With HSE06, we obtain for YPdRhGe2 (I-4m2) a calculated band-gap energy of 0.00 eV.
Calculations on Al2 As1 In2 P3 (P-4m2, No. 115) with DD-r2SCANH yield a calculated direct band gap of 2.140 eV.
With r²SCAN, we obtain for CuAl2-type Ta2Ni (I4/mcm, No. 140) (+3% (001) biaxial strain, out-of-plane dimension fixed) an electronic density of states near the Fermi level (within about 0.2 eV) of 0.883 states/eV per atom, an E_strained − E_unstrained of 44.60 meV/atom and an avg. in-plane stress (+ = tension) of 14.39 GPa.
Calculations on I3 Sc1 (R-3, No. 148) (biaxially strained by +3% in the (0001) plane) with LDA yield an E_strained − E_unstrained of 7.472 meV/atom and an avg. in-plane stress (+ = tension) of 1.094 GPa.